[Ru(C5H7O2)(OH)3(H2O)](aq), octahedral, triplet, ligand bound by 2 carbonyl O; ligand, in any protonation state: acetylacetonate by B3LYP-D4/C-PCM with no outer waters → highest harmonic vibrational frequency 3789 cm⁻¹
[Ta(C2O4)2(OH)2(H2O)]- in aqueous media, pentagonal bipyramidal, singlet, ligand bound by 4 carboxyl O; ligand, in any protonation state: oxalate by B3LYP-D4/C-PCM with no outer waters → highest harmonic vibrational frequency 3808 cm⁻¹
[Zr(C7H5O2)(OH)3(H2O)2](aq), distorted octahedral, singlet, ligand bound by 1 carboxyl O; ligand, in any protonation state: benzoate by B3LYP-D4/C-PCM with no outer waters → highest harmonic vibrational frequency 3852 cm⁻¹
[Co(C2H4NO2)2(H2O)2]+ in water, octahedral, singlet, ligand bound by 2 amine N and 2 carboxyl O; ligand, in any protonation state: glycinate by B3LYP-D4/C-PCM with no outer waters → highest harmonic vibrational frequency 3789 cm⁻¹
[Co(C5H7O2)(OH)(H2O)3]+ in water, octahedral, singlet, ligand bound by 2 carbonyl O; ligand, in any protonation state: acetylacetonate by B3LYP-D4/C-PCM with no outer waters → highest harmonic vibrational frequency 3797 cm⁻¹
[Pb(C3H2O4)2(H2O)]2- in aqueous media, distorted seesaw, singlet, ligand bound by 3 carboxyl O; ligand, in any protonation state: malonate by B3LYP-D4/C-PCM with no outer waters → highest harmonic vibrational frequency 3811 cm⁻¹
[Pd(CH2N5)(OH)(H2O)2](aq), square planar, singlet, ligand bound by 1 ring N; ligand, in any protonation state: 5-aminotetrazolate by B3LYP-D4/C-PCM with no outer waters → highest harmonic vibrational frequency 3786 cm⁻¹
[Ce(C5H7O2)(H2O)6]³⁺ dissolved in water, square antiprismatic, singlet, ligand bound by 2 carbonyl O; ligand, in any protonation state: acetylacetonate by B3LYP-D4/C-PCM with no outer waters → highest harmonic vibrational frequency 3821 cm⁻¹
[Pd(C2H3O2)2(H2O)2](aq), square planar, singlet, ligand bound by 2 carboxyl O; ligand, in any protonation state: acetate by B3LYP-D4/C-PCM with no outer waters → highest harmonic vibrational frequency 3756 cm⁻¹
[Cu(C3H4N2)3(H2O)2]2+ in water, square pyramidal, doublet, ligand bound by 3 ring N, protonated at ring N ×3; ligand, in any protonation state: imidazole by B3LYP-D4/C-PCM with no outer waters → highest harmonic vibrational frequency 3841 cm⁻¹
[Hf(C6H5O)(OH)5]2- in aqueous media, octahedral, singlet, ligand bound by 1 phenolic O; ligand, in any protonation state: phenolate by B3LYP-D4/C-PCM with no outer waters → highest harmonic vibrational frequency 3838 cm⁻¹
aqueous [Mn(C2H8N2)2(H2O)2]²⁺, octahedral, sextet, ligand bound by 4 amine N; ligand, in any protonation state: ethylenediamine by B3LYP-D4/C-PCM with no outer waters → highest harmonic vibrational frequency 3837 cm⁻¹
aqueous [AsO(C2O4)(OH)]²⁻, distorted seesaw, singlet, ligand bound by 2 carboxyl O; ligand, in any protonation state: oxalate by B3LYP-D4/C-PCM with no outer waters → highest harmonic vibrational frequency 3736 cm⁻¹
[TaOF2(OH)2(H2O)]- in aqueous media, dist. oct., spin mult. 1 by B3LYP-D4/C-PCM with no outer waters → highest harmonic vibrational frequency 3829 cm⁻¹
[Ag(C2HO4)(H2O)2](aq), distorted T-shaped, singlet, ligand bound by 1 carboxyl O, protonated at carboxyl O; ligand, in any protonation state: oxalate by B3LYP-D4/C-PCM with no outer waters → highest harmonic vibrational frequency 3823 cm⁻¹
[Cu(C3H5O3)(H2O)2](aq), distorted T-shaped, singlet, ligand bound by 1 carboxyl O, protonated at alcohol O; ligand, in any protonation state: L-lactate by B3LYP-D4/C-PCM with no outer waters → highest harmonic vibrational frequency 3814 cm⁻¹
aqueous [Ca(C3H2O4)(OH)(H2O)5]⁻, capped trigonal prismatic, singlet, ligand bound by 1 carboxyl O; ligand, in any protonation state: malonate by B3LYP-D4/C-PCM with no outer waters → highest harmonic vibrational frequency 3828 cm⁻¹
[GeCl2(H2O)](aq), three-coordinate pyramidal, singlet by B3LYP-D4/C-PCM with no outer waters → highest harmonic vibrational frequency 3773 cm⁻¹
[Ce(C2H7O7P2)(H2O)7]³⁺ dissolved in water, tricapped trigonal prismatic, singlet, ligand bound by 2 phosphoryl O, protonated at alcohol O and phosphoryl O ×3; ligand, in any protonation state: 1-hydroxyethane-1,1-diphosphonate by B3LYP-D4/C-PCM with no outer waters → highest harmonic vibrational frequency 3820 cm⁻¹
[Ru(C2H5O7P2)(OH)(H2O)2](aq), octahedral, triplet, ligand bound by 1 alcohol O and 2 phosphoryl O, protonated at phosphoryl O ×2; ligand, in any protonation state: 1-hydroxyethane-1,1-diphosphonate by B3LYP-D4/C-PCM with no outer waters → highest harmonic vibrational frequency 3792 cm⁻¹
[Pt(C2H6NO)(OH)3(H2O)](aq), octahedral, singlet, ligand bound by 1 alcohol O and 1 amine N; ligand, in any protonation state: ethanolamine by B3LYP-D4/C-PCM with no outer waters → highest harmonic vibrational frequency 3781 cm⁻¹
aqueous [Ru(C2H4NO2)(OH)3(H2O)], octahedral, triplet, ligand bound by 1 amine N and 1 carboxyl O; ligand, in any protonation state: glycinate by B3LYP-D4/C-PCM with no outer waters → highest harmonic vibrational frequency 3794 cm⁻¹
[Y(C3H3O4)(H2O)7]2+ in water, square antiprismatic, singlet, ligand bound by 1 carboxyl O, protonated at carboxyl O; ligand, in any protonation state: malonate by B3LYP-D4/C-PCM with no outer waters → highest harmonic vibrational frequency 3835 cm⁻¹
aqueous [Ir(SO4)(H2O)5]⁺, octahedral, singlet, ligand bound by 1 sulfuryl O; ligand, in any protonation state: sulfate by B3LYP-D4/C-PCM with no outer waters → highest harmonic vibrational frequency 3768 cm⁻¹